Simulation summary

1. KCu$_2$VS$_4$ in Ama2, temperature: 300: r2SCAN r2SCAN-BTE phonon thermal conductivity at 300 K, maximised over all directions 0.71 W m⁻¹ K⁻¹, κ$_{lat}$ along the lowest-conductivity axis (T = 300 K, r²SCAN) 0.26 W m⁻¹ K⁻¹, lattice thermal conductivity anisotropy κ$_{max}$/κ$_{min}$ at 300 K (r2SCAN) 2.7, isotopically pure average lattice thermal conductivity at 300 K (r2SCAN, BTE) 0.44 W m⁻¹ K⁻¹, mean relative phonon linewidth at 300 K (r2SCAN) 7.2 %, relative coherence contribution to the lattice thermal conductivity at 300 K (BTE, r2SCAN) 31 %
2. RbSrBiO3 in P3: r2SCAN r2SCAN-BTE phonon thermal conductivity at 300 K, maximised over all directions 1.92 W m⁻¹ K⁻¹, MFP below which phonons contribute 50% of κ$_{lat}$ at 300 K (r²SCAN, BTE) 27.5 nm, isotopically pure average lattice thermal conductivity at 300 K (r2SCAN, BTE) 1.55 W m⁻¹ K⁻¹, four-phonon (4ph) share of scattering among the phonons responsible for heat transport at 300 K from the Peierls–Boltzmann equation in r2SCAN 9 %
3. NaTa(BO3)2 in R-3c, temperature: 300: r2SCAN r2SCAN-BTE phonon thermal conductivity at 300 K, maximised over all directions 7.05 W m⁻¹ K⁻¹, isotopically pure average lattice thermal conductivity at 300 K (r2SCAN, BTE) 5.48 W m⁻¹ K⁻¹, four-phonon (4ph) share of scattering among the phonons responsible for heat transport at 300 K from the Peierls–Boltzmann equation in r2SCAN 12 %, MFP below which phonons contribute 50% of κ$_{lat}$ at 300 K (r²SCAN, BTE) 26.5 nm, r2SCAN-BTE κ$_l$ ∥ a at 300 K 7.05 W m⁻¹ K⁻¹, κ$_{ph}$(300 K) parallel to b from the Peierls–Boltzmann equation at the r²SCAN level 7.05 W m⁻¹ K⁻¹
4. Sm$_2$O$_2$Te in I4/mmm, temperature: 300: r2SCAN r2SCAN-BTE phonon thermal conductivity at 300 K, maximised over all directions 7.91 W m⁻¹ K⁻¹, isotopically pure average lattice thermal conductivity at 300 K (r2SCAN, BTE) 6.23 W m⁻¹ K⁻¹, four-phonon (4ph) share of scattering among the phonons responsible for heat transport at 300 K from the Peierls–Boltzmann equation in r2SCAN 12 %, MFP below which phonons contribute 50% of κ$_{lat}$ at 300 K (r²SCAN, BTE) 9.9 nm
5. KLiMg$_3$O$_4$ in Cm: r2SCAN r2SCAN-BTE phonon thermal conductivity at 300 K, maximised over all directions 7.54 W m⁻¹ K⁻¹, MFP below which phonons contribute 50% of κ$_{lat}$ at 300 K (r²SCAN, BTE) 13.7 nm, isotopically pure average lattice thermal conductivity at 300 K (r2SCAN, BTE) 5.80 W m⁻¹ K⁻¹, four-phonon (4ph) share of scattering among the phonons responsible for heat transport at 300 K from the Peierls–Boltzmann equation in r2SCAN 12 %
6. α-quartz silica, temperature: 300: r2SCAN r2SCAN-BTE phonon thermal conductivity at 300 K, maximised over all directions 8.88 W m⁻¹ K⁻¹, smallest principal value of the lattice thermal conductivity tensor at 300 K from the Boltzmann transport equation with r²SCAN 4.82 W m⁻¹ K⁻¹, anisotropy factor κ$_{lat}$(max)/κ$_{lat}$(min) at T = 300 K from the BTE with the r2SCAN meta-GGA 1.84, isotopically pure average lattice thermal conductivity at 300 K (r2SCAN, BTE) 6.20 W m⁻¹ K⁻¹, mean relative phonon linewidth at 300 K (r2SCAN) 1.8 %, relative coherence contribution to the lattice thermal conductivity at 300 K (BTE, r2SCAN) 6 %
7. NaMgP in P4/nmm, temperature: 300: r2SCAN r2SCAN-BTE phonon thermal conductivity at 300 K, maximised over all directions 2.85 W m⁻¹ K⁻¹, smallest principal value of the lattice thermal conductivity tensor at 300 K from the Boltzmann transport equation with r²SCAN 1.73 W m⁻¹ K⁻¹, anisotropy factor κ$_{lat}$(max)/κ$_{lat}$(min) at T = 300 K from the BTE with the r2SCAN meta-GGA 1.65, isotopically pure average lattice thermal conductivity at 300 K (r2SCAN, BTE) 2.51 W m⁻¹ K⁻¹, mean relative spectral width of the phonon modes at 300 K from Boltzmann transport theory at the r²SCAN level 5.4 %, MFP below which phonons contribute 50% of κ$_{lat}$ at 300 K (r²SCAN, BTE) 4.7 nm
8. Bi$_2$Te$_3$ (bismuth telluride) in C2/m, temperature: 300: r2SCAN+rVV10 r2SCAN-BTE phonon thermal conductivity at 300 K, maximised over all directions 1.77 W m⁻¹ K⁻¹, smallest principal value of the lattice thermal conductivity tensor at 300 K from the Boltzmann transport equation with r²SCAN 0.64 W m⁻¹ K⁻¹, anisotropy factor κ$_{lat}$(max)/κ$_{lat}$(min) at T = 300 K from the BTE with the r2SCAN meta-GGA 2.78, isotopically pure average lattice thermal conductivity at 300 K (r2SCAN, BTE) 1.15 W m⁻¹ K⁻¹, mean relative spectral width of the phonon modes at 300 K from Boltzmann transport theory at the r²SCAN level 2.5 %, MFP below which phonons contribute 50% of κ$_{lat}$ at 300 K (r²SCAN, BTE) 24.0 nm
9. PtO$_2$ (platinum dioxide) in Pnnm, temperature: 300, grain: 20: r2SCAN r2SCAN-BTE phonon thermal conductivity at 300 K, maximised over all directions 262.46 W m⁻¹ K⁻¹, isotopically pure average lattice thermal conductivity at 300 K (r2SCAN, BTE) 119.71 W m⁻¹ K⁻¹, four-phonon (4ph) share of scattering among the phonons responsible for heat transport at 300 K from the Peierls–Boltzmann equation in r2SCAN 4 %, MFP below which phonons contribute 50% of κ$_{lat}$ at 300 K (r²SCAN, BTE) 218.2 nm
10. Ag$_3$TaTe$_4$ in P-43m, temperature: 300: r2SCAN r2SCAN-BTE phonon thermal conductivity at 300 K, maximised over all directions 2.43 W m⁻¹ K⁻¹, isotopically pure average lattice thermal conductivity at 300 K (r2SCAN, BTE) 2.44 W m⁻¹ K⁻¹, four-phonon (4ph) share of scattering among the phonons responsible for heat transport at 300 K from the Peierls–Boltzmann equation in r2SCAN 28 %, MFP below which phonons contribute 50% of κ$_{lat}$ at 300 K (r²SCAN, BTE) 102.6 nm
11. SmTaO$_4$ (samarium tantalate) in P2/c, temperature: 300: r2SCAN r2SCAN-BTE phonon thermal conductivity at 300 K, maximised over all directions 8.88 W m⁻¹ K⁻¹, isotopically pure average lattice thermal conductivity at 300 K (r2SCAN, BTE) 7.52 W m⁻¹ K⁻¹, four-phonon (4ph) share of scattering among the phonons responsible for heat transport at 300 K from the Peierls–Boltzmann equation in r2SCAN 4 %, MFP below which phonons contribute 50% of κ$_{lat}$ at 300 K (r²SCAN, BTE) 36.4 nm, r2SCAN-BTE κ$_l$ ∥ a at 300 K 8.10 W m⁻¹ K⁻¹, κ$_{ph}$(300 K) parallel to b from the Peierls–Boltzmann equation at the r²SCAN level 5.70 W m⁻¹ K⁻¹
12. Cs$_3$AgGe$_4$ in Pmmn, temperature: 300: r2SCAN r2SCAN-BTE phonon thermal conductivity at 300 K, maximised over all directions 0.67 W m⁻¹ K⁻¹, smallest principal value of the lattice thermal conductivity tensor at 300 K from the Boltzmann transport equation with r²SCAN 0.29 W m⁻¹ K⁻¹, anisotropy factor κ$_{lat}$(max)/κ$_{lat}$(min) at T = 300 K from the BTE with the r2SCAN meta-GGA 2.34, isotopically pure average lattice thermal conductivity at 300 K (r2SCAN, BTE) 0.43 W m⁻¹ K⁻¹, mean relative phonon linewidth at 300 K (r2SCAN) 5.9 %, off-diagonal share of κ$_{lat}$ at 300 K with the r2SCAN meta-GGA 20 %